{"compound": "La2Au", "space_group": "R-3m", "system": "cell parameters taken from La2Rh", "method": "r²SCAN", "N(E) within ~0.2 eV of E_F [states/eV per atom]": 1.099, "Fermi-surface average of v_F [10⁵ m/s]": 3.438, "unscreened plasma energy averaged over polarisation directions [eV]": 3.561, "intraband plasma frequency ω_p (E ∥ ab) [eV]": 3.517, "unscreened plasma frequency along c [eV]": 3.649, "product of resistivity and electron mean free path, averaged over directions [10⁻¹⁶ Ω m²]": 16.09}